Calculated properties

r2SCAN run on HfNiGe₂ (hafnium nickel germanide) [P4/nmm, tetragonal], (100)-oriented surface, 7.6 Å film finished: surface energy = 1.67 J/m²
PBEsol run on Ir₂Si (iridium silicide) [Fm3̄m, cubic], (111)-oriented surface, 12.9 Å film finished: surface energy = 2.40 J/m²